{"compound": "C₃Hf₂N₄Ti₆", "space_group": "P4₃32, No. 212", "method": "r2SCAN", "computed band gap [eV]": 0.0}
{"compound": "Cu₅In₇ intermetallic", "space_group": "P4/mbm, No. 127", "method": "a learned potential, on a structure that the potential relaxed and DFT didn't", "volume by a learned potential, on a structure that it relaxed and DFT didn't [Å³ per atom]": 19.67, "formation energy by a learned potential, on a structure that it relaxed and DFT didn't [eV per atom]": 0.161, "energy above rivals by a learned potential, on a structure that it relaxed and DFT didn't [meV per atom]": 215}
{"compound": "Nb₄WSi₃ (niobium tungsten silicide)", "space_group": "I4/mcm, No. 140", "method": "r2SCAN", "net magnetic moment [μB/atom]": 0.0}
{"compound": "beta-MgO₄S", "method": "r2SCAN", "net magnetic moment [μB/atom]": 0.0}
{"compound": "Al₂Si₂Te₇", "space_group": "C2, No. 5", "method": "r2SCAN", "density [g/cm³]": 4.50, "energy above competing phases [meV/atom]": 39, "cohesive energy [eV/atom]": 3.22}
{"compound": "Na2Mg2NiAl22Ti2O41", "space_group": "C2/m", "method": "HSE06", "computed least direct gap [eV]": 4.14}
{"compound": "BaSn2Bi", "space_group": "R-3m", "system": "(0001) surface", "method": "r2SCAN+rVV10", "surface energy [J/m2]": 0.5}
{"compound": "YInTe₂ (yttrium indium telluride)", "space_group": "P6₃/mmc, No. 194", "method": "r2SCAN+rVV10", "volume [Å³/atom]": 33}